Calculated properties

We ran HSE06@PBE on AlGe2TaO6 (space group P4/mmm) (at 5 GPa) and found that its calculated band gap is 2.36 eV. We ran PBE+D3(BJ) on Hf2TaS3Se3 (space group P3m1) ((0001) plane strained biaxially by -3.6%, remaining dimensions unchanged) and found that its calculated band gap is 0.00 eV. When Pt3SSe3Te2 (space group P3m1) (+1% (0001) biaxial strain) is calculated with PBE+D3(BJ), the calculated band gap is 0.00 eV. We ran PBE0@PBE on α-quartz silicon dioxide and found that its calculated band gap is 8.29 eV. Experiment gives SiO2 (P3221) a band gap of 8.9 eV (α-quartz).